Computed values

According to DFT (r2SCAN), sodium orthotantalate (P4122, no. 91) has a heat of formation of -2.52 eV per atom.
According to DFT (r2SCAN), the (331) surface of Sc2MnRh (Fm-3m) has a surface energy σ of 1.41 J/m^2.